Calculated properties

With RPBE ΔSCF on r2SCAN+rVV10 geometries, we obtain for a Ru atom (in C10H9Ru; bonded to 8 C, and to 2 Al and 2 Ru of the surface) of reacted RuCp2 (split into C10H9Ru (on Al and Ru) and H (on Ru)) on pristine RuAl(110) (θ = 1.00 nm⁻²) (remark: its lab check passed, but had no case like this; other products may be lower; less sure for a transition metal in a compound) a core-level Ru 3d5/2 binding-energy shift (relative to the substrate's own line) of 1.34 eV.